hcp Cu(11-20) surface, thickness t = 3.8 Å by PBEsol => workfunction 4.24 eV [experiment: Cu (Fm-3m): work function = 4.48 eV (approximate, photoelectric threshold)]